## WMo (Cm)
r2SCAN results
elastic constant (C46): 0.4 GPa

## AgAuPdSn2 (P4/nmm)
r2SCAN results
nearest neighbours (Pd–Sn): 2.67 Å
nearest neighbours (Ag–Ag): 2.74 Å
nearest neighbours (Au–Sn): 2.83 Å